Computed values

An O atom (bonded to 2 Ga and 1 Zn; 2.62 Å from the defect) at an O vacancy holding two H (charge 0; as two H on metals; the missing O was bonded to 2 Ga and 1 Zn; nearest metals Ga at 1.8 Å, Ga at 2.4 Å, Zn at 2.6 Å, Ga at 3.0 Å and Ga at 3.6 Å) in amorphous In-Ga-Zn oxide (In:Ga:Zn = 1:4:1) was studied in LAK on r²SCAN geometries (remark: such values missed their lab check; a learned potential made the glass; includes a lasting rearrangement of the glass), where its ¹⁷O quadrupole coupling constant (C_Q) equals 5.15 MHz.